Computed values

r2SCAN ΔSCF on r2SCAN+rVV10 geometries predicts that a C atom (in C2F3O2; bonded to 3 F and C) of the adsorbed product of the step OH* + CF3COOH → O2CCF3* + H2O on OH-terminated α-cristobalite SiO₂(101) bearing 4.9 single Si–OH groups per square nanometer (surface concentration Γ = 0.61 nm⁻²) (remark: not checked against measurements; the product may have lower forms) has a chemical shift ΔE_b of the carbon 1s binding energy relative to carbon bonded to 3 fluorine atoms and to carbon in CF₃COOH vapour of -0.65 eV, an initial-state C 1s CLS vs. C with 3 F and one C as nearest neighbors in CF₃COOH vapor of 0.11 eV and a final-state contribution to the C 1s core-level shift relative to C bonded to 3 F and C in gas-phase CF₃COOH of -0.76 eV. HSE06 ΔSCF on r2SCAN+rVV10 geometries gives a C atom (bonded to O and 2 C) of intact adsorbed acetylacetone (enol) on clean monoclinic HfO₂(-111) surface (surface concentration Γ = 0.76 nm⁻²) (remark: not checked against measurements; at best metastable, as a reacted form is lower) a C 1s BE relative to C coordinated to O and 2 C in acetylacetone vapor (1.31, 1.38 and 1.49 Å from the adjacent heavy atoms) of -0.98 eV. r2SCAN ΔSCF on r2SCAN+rVV10 geometries gives a C atom (in C2H5; bonded to 3 H and C) of the adsorbed product of the step ZnEt2 → ZnEt* + Et* on clean (0001) surface of ruthenium (surface concentration Γ = 0.99 nm⁻²) (remark: not checked against measurements; the product may have lower forms) a C 1s binding energy plus adsorbate-free surface work function, minus the 1s binding energy of C bonded to 3 H and C in gaseous diethylzinc of -0.89 eV, an initial-state part of the C 1s shift (relative to C bonded to 3 H and C in gaseous ZnEt2, after adding the adsorbate-free surface's work function) of 1.44 eV and a final-state (screening) part of the C 1s shift (relative to C bonded to 3 H and C in gaseous ZnEt2, after adding the adsorbate-free surface's work function) of -2.33 eV.